PBEsol gives a neutral O vacancy in Sc3O in P63/mcm (24-atom cell) an electronic DOS in a window of about ±0.4 eV centered on the Fermi energy of 1.174 states/eV per atom.
PBEsol gives v_Al[0] in Heusler AlHfNi2 in Fm-3m, no. 225 (32 atoms per supercell) an electronic DOS in a window of about ±0.4 eV centered on the Fermi energy of 0.656 states/eV per atom.